According to r²SCAN, Al-site Zr in sapphire (alumina) (charge +1, atom: Al with 6 O at 1.81 to 2.01 Å, 2.9 Å from the defect) has a Bader charge of Al (ground state) of 2.51 e and a change in the Bader charge of Al (from the perfect crystal) of 0.00 e.
According to r2SCAN on r2SCAN+rVV10 geometries, a surface Al atom (bonded to 6 Ru and 4 Al, and to Si of the adsorbate; 0.1 Å below the adsorbate-free surface's top heavy atom) beside reacted SiMeCl3 (split into CH3Si (on Al and Ru) and 3 × Cl (on Al and Ru)) on bare RuAl(110) (coverage 1.00 per nm²) (remark: other products may be lower) has a Bader charge of Al (ground state) of 1.86 e and a Bader charge of Al (with the core hole, counting its charge) of 0.37 e.
According to r²SCAN, interstitial N in wurtzite aluminum nitride (charge -1, atom: Al with 5 N at 1.86 to 2.00 Å, 2.0 Å from the defect) has a Bader charge of Al (ground state) of 2.42 e and a change in the Bader charge of Al (from the perfect crystal) of 0.02 e.
At the r²SCAN level, aluminum on a ruthenium site at a coherent twin boundary (CTB) on (10-11) in ruthenium (Ru) (P63/mmc, hexagonal) shows a Bader charge of Al (on the tighter site in the fault plane) of 2.08 e, a distance from Al to its nearest atom (on the tighter site in the fault plane) of 2.547 Å, a Bader charge of Al (far from the fault) of 2.04 e, a distance from Al to its nearest atom (far from the fault) of 2.668 Å and a relaxation volume (far from the fault) of 0.7 Å³.
At the r²SCAN level, Al_i migration in ditantalum nitride (Ta2N) (P-31m, trigonal) shows a Bader charge of Al (in the lowest state) of 0.72 e, a magnetic moment of Al (in the lowest state) of 0.0 μB, a relaxation volume (in the lowest state) of 18.3 Å³, a shortest Al-Ta distance (in the lowest state) of 2.37 Å and a shortest Al-N distance (in the lowest state) of 2.72 Å.
At the r²SCAN level, substitutional C complexed with substitutional Al in α-germanium (at the measured lattice, charge -1, atom: Al with 1 C at 2.06 Å and 3 Ge at 2.50 to 2.51 Å, part of the defect) shows a Bader charge of Al (ground state) of 1.95 e.
According to r²SCAN, an extra Al atom in amorphous Ti42C17N41 (relaxed from the largest voids, mean over sites) (remark: a learned potential made the glass) has a Bader charge of Al (at the easiest hop's saddle) of 2.12 e, a Bader volume of Al (at the easiest hop's saddle) of 6.8 Å³, a magnetic moment of Al (at the easiest hop's saddle) of 0.0 μB and a distance from Al to its nearest atom (at the easiest hop's saddle) of 1.85 Å.
At the r²SCAN level, interstitially incorporated Al in amorphous AlN (q = 0, mean over supercells) (remark: a learned potential made the glass; charge or spin leaves the guest in some cells) shows a Bader charge of Al (at the start of migration) of 1.83 e, a net spin moment (at the start of migration) of 1 μB, a distance from Al to its nearest atom (at the start of migration) of 1.84 Å and a strain energy of the glass (at the start of migration) of 5.52 eV.
According to r2SCAN on r2SCAN+rVV10 geometries, a surface Al atom (bonded to 6 Ni and 4 Al, and to F of the adsorbate; 0.1 Å above the adsorbate-free surface's top heavy atom; Al-Ni 2.46 to 2.62 Å, Al-Al 2.88 to 3.01 Å, Al-adsorbate F 1.70 Å; one of 2 alike) beside reacted SF6 (split into F3S (on Ni) and 3 × F (on Al)) on bare NiAl(110) (coverage 1.08 per nm²) (remark: other products may be lower) has a Bader charge of Al (ground state) of 1.93 e and a Bader charge of Al (with the core hole, counting its charge) of 0.70 e.
At the r2SCAN on r2SCAN+rVV10 geometries level, a surface Al atom (bonded to 6 Al, and to C of the adsorbate; 0.6 Å above the adsorbate-free surface's top heavy atom) beside reacted ZnEt2 (split into C2H5Zn (on Al) and C2H5 (on Al)) on clean Al(111) surface (adsorption density 0.91 nm⁻²) (remark: other products may be lower) shows a Bader charge of Al (ground state) of 0.98 e and a Bader charge of Al (with the core hole, counting its charge) of -0.23 e.
At the r2SCAN (VASP) level, Al on In's site at the intrinsic stacking fault on (111) in InP (F-43m) (charge 0) shows a Bader charge of Al (on the site nearest the fault plane) of 2.1 e, a shortest Al-P distance (on the site nearest the fault plane) of 2.406 Å, a displacement of Al off its site (on the site nearest the fault plane) of 0.00 Å, a Bader charge of Al (far from the fault) of 2.1 e, a shortest Al-P distance (far from the fault) of 2.404 Å and a displacement of Al off its site (far from the fault) of 0.00 Å.
At the r²SCAN level, Al migration by the vacancy mechanism in HfN (Fm-3m) (on Hf's site, paired with a vacancy of Hf) shows a Bader charge of Al (in the lowest state) of 2.52 e, a magnetic moment of Al (in the lowest state) of 0.0 μB, a relaxation volume (in the lowest state) of -7.8 Å³ and a shortest Al-N distance (in the lowest state) of 2.00 Å.
At the r²SCAN level, interstitially incorporated Al in amorphous Ti47N33O20 (starting positions at the largest voids, after relaxation, mean over sites) (remark: a learned potential made the glass) shows a Bader charge of Al (at rest) of 2.30 e, a Bader volume of Al (at rest) of 4.6 Å³, a magnetic moment of Al (at rest) of 0.0 μB and a distance from Al to its nearest atom (at rest) of 1.82 Å.
At the r²SCAN level, an As monovacancy in B3 aluminum arsenide (charge -1, atom: Al with 3 As at 2.48 to 2.68 Å and 1 Al at 2.86 Å, 2.1 Å from the defect) (remark: the vacancy's electrons may be shared out unevenly) shows a Bader charge of Al (ground state) of 1.31 e and a change in the Bader charge of Al (from the perfect crystal) of -0.68 e.
According to r²SCAN, Al on W's site in amorphous W39Si23N38 (mean over sites) (remark: a learned potential made the glass) has a Bader charge of Al of 2.04 e, a Bader volume of Al of 6.3 Å³, a magnetic moment of Al of 0.0 μB and a distance from Al to its nearest atom of 1.93 Å.
At the r2SCAN on r2SCAN+rVV10 geometries level, an Al atom (in CH3AlCl; bonded to C and Cl, and to 2 O of the surface) of the adsorbed product of the step O-H* + AlMe2Cl → O-AlMeCl* + CH4 on α-cristobalite SiO2(101) slab with single (Q3) silanols at a coverage of 4.9 nm⁻² (adsorption density 0.61 nm⁻²) (remark: the product may have lower forms) shows a Bader charge of Al (ground state) of 2.40 e, a Bader charge of Al (with the core hole, counting its charge) of 2.66 e and an adsorbate's gain of Bader electrons with the core hole (which overstates the charge transfer) of 0.25.
At the r²SCAN level, Al_i migration in Ta4N5 (I4/m, tetragonal) shows a Bader charge of Al (in the lowest state) of 2.53 e, a magnetic moment of Al (in the lowest state) of 0.0 μB, a relaxation volume (in the lowest state) of 3.8 Å³ and a shortest Al-N distance (in the lowest state) of 2.03 Å.
According to r²SCAN, an extra Al atom in amorphous SiO2 of low density (charge +1, mean over cells' lowest sites) (remark: the glass is a bond-switching model) has a Bader charge of Al of 2.60 e and a net spin moment of 0 μB.
At the r2SCAN+rVV10 level, one Al atom on suspended single-layer 1H-WSe2 with two adjacent Se2 double vacancies, each an empty column (adatom at its binding site) shows a Bader charge of Al of 1.09 e, a Hirshfeld moment of Al of 0.59 μB, a net spin moment of 1 μB and a shortest Al-W distance of 2.64 Å.
At the r²SCAN level, interstitially incorporated Al in amorphous Y2O3 (q = +1, mean over supercells) (remark: a learned potential made the glass; charge or spin leaves the guest in some cells) shows a Bader charge of Al (at the start of migration) of 2.00 e, a net spin moment (at the start of migration) of 0 μB, a distance from Al to its nearest atom (at the start of migration) of 1.77 Å and a strain energy of the glass (at the start of migration) of 4.95 eV.
According to r²SCAN, an Al atom (bonded to 4 O at 1.75 to 1.78 Å; 3.0 Å into the amorphous Al2O3 from the electrode's outer plane) in a stack of amorphous Al2O3 layer between (110)-oriented tungsten electrodes with an additional 6.2 oxygen atoms per square nanometre (remark: one small model of the interface; the stack has a lower, rebuilt form) has a Bader charge of Al (ground state) of 2.58 e and a gain of electrons on the atom with a core hole (in the bands within about 1 eV of the Fermi level) of 0.02.
According to r²SCAN, aluminum replacing boron at the intrinsic stacking fault on the (111) plane in boron nitride (BN) (F-43m, cubic) (net charge 0 e) has a Bader charge of Al (on the site nearest the fault plane) of 2.52 e, a distance from Al to its nearest atom (on the site nearest the fault plane) of 1.755 Å, a Bader charge of Al (far from the fault) of 2.51 e, a distance from Al to its nearest atom (far from the fault) of 1.748 Å and a relaxation volume (far from the fault) of 8.3 Å³.
According to r2SCAN+rVV10, Al adatom on a free-standing GaS monolayer containing a single top-layer S vacancy (adatom site after deposition from below) has a Bader charge of Al of 0.89 e, a Hirshfeld moment of Al of 0.00 μB, a net spin moment of 1 μB and a shortest Al-S distance of 2.65 Å.
According to r²SCAN, Al-for-Ru substitution in amorphous Ru50Zr50 (mean of the per-site values) (remark: a learned potential made the glass) has a Bader charge of Al of 0.70 e, a Bader volume of Al of 12.8 Å³, a magnetic moment of Al of 0.0 μB and a distance from Al to its nearest atom of 2.58 Å.
According to r²SCAN, Al interstitial in a-SiBCN with 8% H (q = +1, mean over supercells) (remark: the glass is a bond-switching model; the guest binds to a flaw of the glass in some cells) has a Bader charge of Al (at the start of migration) of 2.51 e, a net spin moment (at the start of migration) of 0 μB, a distance from Al to its nearest atom (at the start of migration) of 1.82 Å and a strain energy of the glass (at the start of migration) of 4.19 eV.
According to r2SCAN+rVV10, one Al atom on suspended single-layer 1H-MoS2 with two adjacent S2 double vacancies, each an empty column (adatom at its binding site) has a Bader charge of Al of 0.74 e, a Hirshfeld moment of Al of 0.03 μB, a net spin moment of 1 μB, a shortest Al-S distance of 2.64 Å and a shortest Al-Mo distance of 2.96 Å.